[HSE06] double perovskite Ca2CoTeO6, neutral Vac_O defect (site 1 of 3), 40 atoms per supercell, pure elements as reference: formation enthalpy = 3.33 eV
[PET-OMAD-S (machine-learned potential)] Y4SiPTe2 (space group P2/m), neutral Te_Si defect, 32 atoms per supercell, pure elements as reference: formation enthalpy = -1.04 eV
[HSE06] Sc2ZrGaN (space group P4/mmm), neutral Vac_Zr defect, 30 atoms per supercell, pure elements as reference (remark: doubtful: it includes the strain energy of another functional's geometry): formation enthalpy = 1.45 eV
[mBEEF] MgYSc4Se8 (space group R3m), neutral Vac_Sc defect (4-fold site), 28 atoms per supercell, pure elements as reference (remark: doubtful: it includes the strain energy of another functional's geometry): formation enthalpy = 2.63 eV
[PET-OMAD-S (machine-learned potential)] Hf4GeC2S (space group P-6m2), neutral C_i defect, 32 atoms per supercell, pure elements as reference: formation enthalpy = 1.26 eV
[MACE-MPA-0 (machine-learned potential)] ordered InAs0.4Sb0.6 (space group Cm), neutral O_i defect, 30 atoms per supercell, pure elements as reference: formation enthalpy = -1.07 eV
[PBEsol] ZrTiMoIr (space group F-43m), neutral Mo_Ir defect, 32 atoms per supercell, pure elements as reference: formation enthalpy = 2.14 eV
[r2SCAN] SrAg2SeTe (space group P3m1), neutral Te-on-Se antisite, 30-atom cell, from the pure elements: formation enthalpy = 0.41 eV
[PBEsol] Ti2Se3 (space group P-31c), neutral Vac_Ti defect (site 2 of 3), 40-atom simulation cell, Ti-rich chemical potentials: formation enthalpy = 1.98 eV
[r2SCAN+D3(BJ)] C3Se2Cl4 (space group P21/m), neutral Cl_Se defect, 36 atoms per supercell, pure elements as reference: formation enthalpy = 0.78 eV
[r2SCAN+rVV10] MnFe2Rh9 (space group P4/mmm), neutral Vac_Fe defect, 48 atoms per supercell, pure elements as reference (remark: not the ground state; doubtful: it includes the strain energy of another functional's geometry): formation enthalpy = 2.61 eV
[HSE06] SrNi2Sb2 (space group P4/nmm), neutral Vac_Sr defect, 30 atoms per supercell, pure elements as reference (remark: doubtful: it includes the strain energy of another functional's geometry): formation enthalpy = 3.57 eV
[PBEsol] Sc3In2AlN6 (space group Pmm2), neutral Al_In defect (site 2 of 2), 48 atoms per supercell, pure elements as reference: formation enthalpy = -2.34 eV
[HSE06] tetragonal PdO (space group P42/mmc), neutral Pd vacancy, 32-atom cell, O-rich (remark: doubtful: it includes the strain energy of another functional's geometry): formation enthalpy = 1.54 eV
[PET-OMat-S+D3(BJ) (machine-learned potential)] ordered W0.25Mo0.75S1.75Se0.25 (space group Cm), neutral Se_S defect (site 7 of 7), 24 atoms per supercell, pure elements as reference: formation enthalpy = 0.54 eV
[PBEsol] Ti2V3Fe (space group R-3m), neutral Fe-on-V antisite, 24-atom cell, from the pure elements: formation enthalpy = -0.71 eV